Computed values

With harmonic transition-state theory on rev-vdW-DF2, we obtain for Ir(cyclo[C(CH2)CHCHCHCH])* → Ir* + cyclo[C(CH2)CHCHCHCH]* on the Ir(211) surface bearing 3.7 O per nm² (1.09 nm² of surface per periodic cell) (remark: this method missed its lab check on clean surfaces' barriers; the barrier may be far too high, as the path may not begin at the reactant's lowest pose; the layer rearranges into a higher form than its reference, and a lower one may exist; DFT didn't follow the whole path) a log₁₀ of the forward rate constant k_f (s⁻¹) at 200 °C of -5.4, a log₁₀ of the forward rate constant k_f (s⁻¹) at 300 °C of -2.3, a log₁₀ of the forward rate constant k_f (s⁻¹) at 400 °C of -0.1 and a common logarithm of the rate constant of the back reaction in s⁻¹ per site, at 300 °C and unit coverages of 1.7.
Calculations on the (Zr_{Hf}–Si_{Hf}) defect complex in ferroelectric orthorhombic hafnium oxide (charge -1, C1 symmetry, local vibrational mode: the only one, mainly a stretch of O-Si) with r2SCAN meta-GGA (remark: may lie within the host's longitudinal optical band) yield a modal KE fraction (O neighbour, 1.68 Å from defect Si) of 0.62 and a mode kinetic energy fraction on the defect Si of 0.19.
With HSE06 hybrid DFT, we obtain for V_{Ti} in rutile titanium dioxide in P4_2/mnm (M_tot = 2 μ_B at q = 0, M_tot = 1 μ_B at q = -1) (remark: one charge is never the lowest (negative U); depends on the cell's size; such energies were too low in their lab check) a vertical optical emission energy, conduction band to defect, charge 0 before capture of 0.31 eV.
Calculations on boron interstitial migration in tungsten carbide in P-6m2 (kick-out of C by B, fastest direction within the (001) plane, 1 bar each of B2H6 and H2, dilute limit, no compound formation) with RPBE + harmonic transition-state theory on rescaled r2SCAN geometries and vibrations (remark: not checked against measurements; a lower path may have been missed) yield a log10 permeability in atoms/(m·s) at 100 °C of -39.6.